Compound	Symmetry	Case	Method	Remark	Result
5-monolayer MoS2 film with AbA CaC AbA CaC AbA stacking order	-	site order: bottom to top, uppercase = anion	rev-vdW-DF2	not checked against measurements	average electrostatic potential at the atoms of layer 2 relative to those of layer 1 (layers numbered from the bottom) 70.1 mV; average electrostatic potential at the atoms of layer 3 relative to those of layer 2 (layers numbered from the bottom) -60.1 mV; average electrostatic potential at the atoms of layer 4 relative to those of layer 3 (layers numbered from the bottom) 60.1 mV; average electrostatic potential at the atoms of layer 5 relative to those of layer 4 (layers numbered from the bottom) -70.1 mV
amorphous HfO2 with 6.7 OH per nm²	-	reaction [C11H19O2]* + HfCp(NMe2)3 → NMe2* + [C11H19O2]Hf(C5H5)(NMe2)2* (HfCp(NMe2)3 = (cyclopentadienyl)tris(dimethylamido)hafnium) at a full inhibitor layer of 2,2,6,6-tetramethyl-3,5-heptanedione (enol) (bound by Hthd + OH* → C11H19O2* + H2O; 1.7 per nm²), 1.19 nm² cell, gas at 10 Pa	transition-state theory on ωB97M-V//r2SCAN+rVV10	not checked against measurements; from a constrained structure, not a true saddle; one patch of a glass that a learned potential made; with estimated vibrations	log10 of the surface reaction rate constant relative to the adsorbed state, k in s⁻¹, T = 250 °C -32.7
Si(100)-(2×1) with Cl-Si-Si-Cl surface dimers (one Cl per dimer atom)	-	reaction HfCl4 → HfCl4 (which only trades Cl with the surface, and is left with no bond to it), 1.18 nm² surface unit cell	r2SCAN+rVV10	-	dTS(Cl–Si) of the bond formed in the reaction 2.40 Å; dTS(Si–Cl) of the bond cleaved in the reaction 2.44 Å; lower bound on the imaginary frequency of the transition state 52 1/cm; zero-point energy correction to the transition-state energy relative to the separated reactants 0.01 eV
amorphous SiO2 with 4.1 OH per nm²	-	WF6 adsorbed, 1.45 nm² cell, gas at 10 Pa	transition-state theory on HSE06-D3(BJ)//r2SCAN+rVV10	not checked against measurements; one patch of a glass that a learned potential made; the slab has a lower form	log10 of the equilibrium fractional coverage by the intact molecule at 250 °C, ignoring reactions -6.5
amorphous indium-zinc oxide (1:3 In:Zn)	-	Zn atom (neighbours O at 1.92, 1.95 and 1.98 Å; H at 1.63 Å; nearest metal Zn at 2.82 Å; 1.63 Å from the defect) at an O vacancy holding two H (charge +1; as two H on metals; the missing O was bonded to 1 In and 3 Zn; nearest metals Zn at 1.9 Å, Zn at 2.1 Å, Zn at 2.2 Å, In at 2.4 Å and Zn at 3.0 Å)	LAK on r2SCAN geometries	a learned potential made the glass; the structure isn't a minimum in HSE06; the isotropic part lacks core polarization; this form is never the stable one in HSE06	a_iso(⁶⁷Zn) 24.8 MHz; ⁶⁷Zn hyperfine coupling Axx (smallest-magnitude principal value) 17.8 MHz; principal ⁶⁷Zn hyperfine coupling constant of intermediate magnitude 21.9 MHz; principal value of A(⁶⁷Zn) with the largest magnitude 34.6 MHz
gas-phase reaction Si(NMe2)3(OSiH3) → Si(NMe2)3 + OSiH3	-	-	a collision-limit estimate on ωB97M-V//PBE0-D3(BJ)	not checked against measurements	log10(k∞,max/s⁻¹) at 200 °C -45.4; log10(k∞,max/s⁻¹) at 300 °C -34.1; log10(k∞,max/s⁻¹) at 400 °C -26.1
Pu2C3-type dilanthanum tricarbide	-	at the r2SCAN equilibrium geometry	r2SCAN + Boltzmann transport with a constant relaxation time	this method missed its lab check on Hall coefficients for a constant mean free path	ordinary low-field Hall coefficient RH at 295 K (negative for electrons) -6.06 ×10⁻¹⁰ m³/C
SOCl2 on clean Mo(110)	-	coverage 0.89 per nm², reacted: split into S (on Mo), O (on Mo) and 2 × Cl (on Mo), 1 S-O and 2 S-Cl bonds opened	r2SCAN+rVV10	-	net Bader charge of the original adsorbate species -3.30 e; change in surface work function due to the adsorbate -0.04 eV
clean (110) facet of W	-	reaction HfCp(NMe2)3 → C11H22HfN3* + H* (by C-H scission; HfCp(NMe2)3 = (cyclopentadienyl)tris(dimethylamido)hafnium) at a full inhibitor layer of methanethiol (bound by MeSH → CH3S* + ½ H2; 8.1 per nm²), less one molecule per cell,, 1.48 nm² surface unit cell	optB88-vdW//r2SCAN+rVV10	not checked against measurements; a product has no bond to the surface, and might desorb; the reference layer relaxed to a lower form	E(adsorbed products) − E(separated reactants) 0.54 eV
amorphous InGaZnO4 of low density (5.24 g/cm³)	-	In atom (bonded to 6 O at 2.05 to 2.42 Å), defect-free, quenched sample 5	LAK on r2SCAN geometries	such values missed their lab check, which had only other elements; a learned potential made the glass	QCC C_Q for In-115 -269 MHz
zirconium oxide	Pca21, #29	F replacing O (F_O), lattice site of multiplicity 4 and Wyckoff letter a, bonded to 3 Zr and 1 O, bond lengths averaging 2.23 Å	r²SCAN	-	net atomic charge of F from Bader analysis, defect charge state +1 -0.82 e
extra H atom at an interstitial site in an Pt(111)/a-SiO2/Pt(111) sandwich	-	at interface 1, 1.7 Å away from the last atomic plane of the electrode, 9.9×10¹³ cm⁻²	PBEsol	one site in one model	ΔN_Bader of the electrode due to the defect (positive for electrons gained) 0.06; hydrogen Bader charge 0.06 e
amorphous Al2O3 film surface with an areal OH density of 7.2/nm²	-	tricarbonyl(trimethylenemethane)ruthenium adsorbed on a full inhibitor layer of ethanol (bound by EtOH + OH* → C2H5O* + H2O; 5.4 per nm²), 1.11 nm² surface unit cell	transition-state theory on ωB97M-V//r2SCAN+rVV10	not checked against measurements; one patch of a glass that a learned potential made; the slab has a lower form; with estimated vibrations	log10 of the molecular desorption rate constant in s⁻¹ at 150 °C 11.1; log10 of the molecular desorption rate constant in s⁻¹ at 250 °C 12.3
gas-phase reaction AlMe(NMe2)2 → Al(NMe2)2 + Me	-	-	a collision-limit estimate on ωB97M-V//PBE0-D3(BJ)	not checked against measurements	log10(k∞,max/s⁻¹) at 200 °C -22.6; log10(k∞,max/s⁻¹) at 300 °C -15.5; log10(k∞,max/s⁻¹) at 400 °C -10.6
gas-phase dissociative ionization e⁻ + SbMe2 → SbMe + CH3⁺ + 2 e⁻	-	-	B2GP-PLYP-D3(BJ)//ωB97X-D3(BJ)	not checked against measurements	thermochemical onset at 0 K 11.98 eV
an isolated pair of neutral N and Rh atoms	-	lowest electronic state found, relative to the separate atoms	scalar-relativistic ωB97M-V	not checked against measurements	two-body interaction energy at 0.15 Å separation 10327.6 eV; two-body interaction energy at 0.2 Å separation 6066.8 eV; two-body interaction energy at 0.25 Å separation 3804.1 eV; two-body interaction energy at 0.3 Å separation 2482.4 eV; two-body interaction energy at 0.35 Å separation 1685.5 eV; two-body interaction energy at 0.4 Å separation 1188.5 eV
S at the Σ17 (410)[001] symmetric tilt grain boundary in fcc Cu	-	one solute atom per 0.79 nm²	r²SCAN	this method missed its lab check	segregation energy at the preferred site with respect to the substitutional position in bulk Cu (negative = exothermic) -1.04 eV
gas-phase ion-pair formation e⁻ + WO(NMe2)2 → WO(NMe2)⁺ + NMe2⁻ + e⁻	-	-	PBE0-D3(BJ)//ωB97X-D3(BJ)	not checked against measurements; a ground state's spin is unsure	thermochemical onset at 0 K 10.84 eV
SiHCl adsorbed on Rh(211)	-	-	optB88-vdW//rev-vdW-DF2	the same calculation in rev-vdW-DF2 missed its lab check; some starts fell apart, so it may be short-lived	formation energy taking SiH4(g), HCl(g) and H2(g) as reference states -2.80 eV
gaseous Bi(SH)⁻	-	doublet, anion of: (sulfanyl)bismuth	ωB97X-D3(BJ)	-	Hirshfeld partial charge on bismuth -0.62 e; total Hirshfeld charge of the mercapto group -0.38 e; spin population (Hirshfeld) of the bismuth atom 0.92; Hirshfeld spin population on the sulfanyl ligand 0.08
gas-phase dissociative ionization e⁻ + AlCl2(NEtMe) → AlCl(NEtMe) + Cl⁺ + 2 e⁻	-	-	r2SCAN-D4//ωB97X-D3(BJ)	not checked against measurements	thermochemical onset at 0 K 18.01 eV
H/Si(001)-(2×1) surface	-	reaction Si2Cl6(g) + H* → SiCl3* + SiHCl3(g) (exchange with a surface group; the two bonds swap partners) at a surface Ge atom next to Si, 2.36 nm² surface cell	transition-state theory on rev-vdW-DF2//r2SCAN+rVV10	not checked against measurements; a lower path may exist	log10 of the number of barrier crossings per second per free site from the gas at 1 Torr and 400 °C -11.6; log10 of the number of barrier crossings per second per free site from the gas at 1 Torr and 600 °C -8.6; log10 of the number of barrier crossings per second per free site from the gas at 1 Torr and 800 °C -6.7; log10 of the number of barrier crossings per second per free site from the gas at 1 Torr and 1000 °C -5.4; lg(k/s⁻¹) for passage over the barrier from the adsorbed state at 400 °C -2.3; lg(k/s⁻¹) for passage over the barrier from the adsorbed state at 600 °C 1.2
substitutional Br on the Te site in freestanding 2H-MoTe2 monolayer	-	-	HSE06	such sites, shapes and spins missed their lab check	overall spin moment when the charge is +1 0.0 Bohr magnetons; Br–Mo bond length to the nearest neighbor (q = +1) 2.58 Å; q_Bader(Br), charge state +1 -0.49 e; Br–Mo bond length to the nearest neighbor (q = 0) 2.59 Å; q_Bader(Br), charge state 0 -0.51 e; Br–Mo bond length to the nearest neighbor (q = -1) 2.65 Å
hafnon (hafnium(IV) silicate)	-	Mn replacing Hf (Mn_Hf), most stable geometry for each charge state	HSE06	the supercell may bias an open shell's anisotropy; not checked against measurements	(-1/-2) charge transition level above the VBM at -1.5% hydrostatic volume change 3.134 eV; (-1/-2) charge transition level above the VBM at +1.5% hydrostatic volume change 2.716 eV; (-1/-2) charge transition level above the VBM at -2% biaxial strain in the (001) plane 3.439 eV; (-1/-2) charge transition level above the VBM at +2% biaxial strain in the (001) plane 2.437 eV; (-1/-2) charge transition level above the VBM at -1% strain under uniaxial stress along [100], most favorable defect orientation 3.061 eV; (-1/-2) charge transition level above the VBM at +1% strain under uniaxial stress along [100], most favorable defect orientation 2.829 eV
gaseous SnClBr	-	name: bromochlorotin	binary-encounter-Bethe (BEB) theory on Hartree-Fock orbitals with an ωB97M-V threshold	not checked against measurements	peak value of the total electron ionisation cross-section Q_ion 11.2 Å²; electron energy E_max at peak ionization cross section 60 eV
SiF4 adsorbed on Ru(0001)	-	-	rev-vdW-DF2	-	d_max(F-Si) within the adsorbate 1.58 Å
4H-carborundum	-	Mg replacing Si (Mg_Si), 4H polytype, charge 0, spin 1, on the quasi-cubic site of Si, about Cs symmetry, nucleus: C with 4 Si at 1.88 to 1.90 Å, 2.89 Å from the atom with the most spin, mean of 2 alike	r2SCAN on HSE06 geometries	-	N↑ − N↓ in the atom's Voronoi cell 0.060 electrons
single tungsten atom on free-standing graphene with a divacancy whose 4 rim carbons each carry one H	-	-	HSE06+rVV10 on r2SCAN+rVV10 geometries	not checked against measurements; a trap on the path costs more to leave; assumes that the spin changes freely	activation energy for penetration of the sheet from the site where it lands 1.00 eV
fluorinated bixbyite In2O3(111) at a bridging F coverage of 3.4 nm⁻²	-	surface In atom (bonded to 5 O; 1.2 Å below the surface's top heavy atom; one of 3 alike)	PBEsol ΔSCF on r2SCAN+rVV10 geometries	its lab check passed, but had no case like this; its calibration, in a metal, may not carry over	EB(In 3d5/2) (E_vac = 0, calibrated to one experimental line) 449.91 eV
zinc-blende GaSb	F-43m	S on Sb's site, in the growth that favours it most, with chemical potentials relative to the elements of -1.13 eV for S and 0 eV for Sb	r2SCAN+rVV10 with HSE06 band edges	an unsure finite-size correction; not converged with the cell's size; not checked against measurements	formation energy at the VBM for charge state 0 1.47 eV
the gas-phase dissociative ionization e⁻ + InH3(NH3) → InH2(NH3) + H⁺ + 2 e⁻	-	-	PBE0-D3(BJ)//ωB97X-D3(BJ)	not checked against measurements	thermochemical onset at 0 K 16.68 eV
gas-phase reaction ReCp(CO)2(PEt3) → ReCp(CO)(PEt3) + CO	-	-	a collision-limit estimate on PBE0-D3(BJ)	not checked against measurements	log10(k∞,max/s⁻¹) at 200 °C -16.1; log10(k∞,max/s⁻¹) at 300 °C -10.1; log10(k∞,max/s⁻¹) at 400 °C -5.9